Calculated properties

[RPBE on rescaled r2SCAN geometries] copper (space group Fm3̄m), P_Cu–S_Cu defect pair, supercell with 108 lattice sites (remark: not checked against measurements; the two sharing one site, which wasn't tried, may be lower; only an order of magnitude, with no vibrational entropy): base-10 logarithm of the mass-action constant for pair formation at 100 °C (dilute solution, concentrations per host atom) = 3.3, base-10 logarithm of the mass-action constant for pair formation at 400 °C (dilute solution, concentrations per host atom) = 2.3